First-principles data

- Si: silicon with 1 Al added and 3 Si removed, in charge state +1, structure bb2fb3: r2SCAN E_rel (start = 0) 0.26 eV
- Cl24CsNb4Rb3 (space group P2): r2SCAN volume per atom 28.7 Å^3/atom
- HfS3Zn (space group Pnma): r2SCAN density 4.97 g/cm3, E_hull (compound itself excluded from the hull) 77 meV per atom, E_coh per atom 4.74 eV/atom
- F5H4K (space group Cmcm): r²SCAN+rVV10 magnetization M 0.00 μB per atom
- B33 AlZr: LDA heat of formation -0.46 eV/atom [measured: formation enthalpy -85 kJ/mol]
- C3CsFeN3 (space group Fm-3m): r²SCAN+rVV10 density 3.61 g/cm3, E_hull (compound itself excluded from the hull) -2 meV per atom, E_coh per atom 5.65 eV/atom
- ZrS2Br2 (space group P-1): HSE06+D3 computed lowest direct bandgap 2.26 eV, density 4.19 g/cm3, E_hull (compound itself excluded from the hull) -7 meV per atom
- Cs2NaCaF5 (space group Pmmm): r2SCAN volume per atom 19.8 Å^3/atom
- AlInAs2/GaAs (cation first, ε = −1% in GaAs): VASP (PBE) (remark: positive if it keeps its carrier in the second material) valence band edge offset 0.0300 eV, ΔECB 0.239 eV
- LaGeAs (space group P21/m), no spin: r2SCAN volume per atom 25.5 Å^3/atom
- tellurium chloropentafluoride (space group P1): r²SCAN+rVV10 magnetization M 0.00 μB per atom
- Zr6Ir7Ga16 (space group Fm-3m): r2SCAN heat of formation -0.67 eV/atom